Simulation summary

Calculations on an unsupported (201) nanosheet comprising 3 cationic layers of antipolar Pbca-ZrO2 (bare slab, Miller indices for a 10.1 × 5.3 × 5.1 Å cell) with one-shot HSE06 on r2SCAN+rVV10 orbitals and geometries (remark: not checked against measurements; the film left that phase as it relaxed, and what it became depends on the search; the k-mesh can miss a band edge) yield an average ionization potential of the two surfaces of 7.57 eV, a depth of the conduction band minimum below the vacuum level, averaged over both faces of 2.13 eV and a calculated VBM–CBM gap (counting any surface states) of 5.44 eV.
Calculations on a slab model of the monoclinic HfO2 (110) surface (P21/c, free-standing, 8 cation layers) (each surface carrying 3 added HCl per 38 Å²) with one-shot HSE06 on r2SCAN+rVV10 orbitals and geometries (remark: this method missed its lab check; some molecules are loosely bound and turn easily; sensitive to the arrangement of H; the k-mesh can miss a band edge) yield a bulk-referenced ionization potential on the side with the higher vacuum level of 9.55 eV and a bulk-referenced IP of the surface with the lower vacuum energy of 9.51 eV.
With one-shot HSE06 on r2SCAN+rVV10 orbitals and geometries, we obtain for a free-standing (101) film of 5 cation layers cut from tetragonal (P42/nmc) Hf0.5Zr0.5O2 (indexed on a 3.6 × 3.6 × 5.2 Å cell, Hf and Zr in alternate planes, with 2 × (O replaced by NH) on each face per 45 Å² cell) (remark: not checked against measurements; sensitive to the arrangement of H; the k-mesh can miss a band edge) a depth of the valence band maximum below the higher of the two surface vacuum levels of 6.07 eV, an ionization potential (IP) at the face with the lower vacuum level of 6.03 eV, an electron affinity referenced to the higher of the slab's two vacuum levels of 1.32 eV, an electron affinity relative to the lower of the film's two vacuum levels of 1.28 eV and a calculated VBM–CBM gap (counting any surface states) of 4.75 eV.